DFT results

Ba8Mn8O23 in Cm by r²SCAN+U (remark: with a gain too small to trust) -> twist of the spin spiral 109 ° per nm, period of the spin spiral 33 Å